Calculated properties

formula & symmetry & system & theory & remark & activation energy for diffusion including vacancy formation in the tantalum-rich limit [eV] & activation energy for diffusion including vacancy formation in the nitrogen-rich limit [eV] \\
\hline
tantalum nitride & P-6m2 & Be diffusion via vacancies, at a Ta lattice site with a paired Ta vacancy, rich limits bounded by the pure elements or by spontaneously forming vacancies, no competing compounds included & DFT-r2SCAN & this method missed its lab check; a structure wasn't relaxed in its final electronic state; diffusion in real samples may be far faster & 5.25 & 2.60 \\